Computed values

According to DFT-PBEsol, bulk diffusion of Pt in Ru (remark: the same calculation in r2SCAN missed its lab check) has a migration barrier of the Pt_Ru–V_Ru complex of 2.51 eV.